Computed values

r2SCAN+rVV10 predicts that the Nb3SiTe6 (010) surface in Pnma, No. 62 (outermost layer 3 Te, subsurface Nb3Si) has a surface energy per unit area of 0.19 J/m².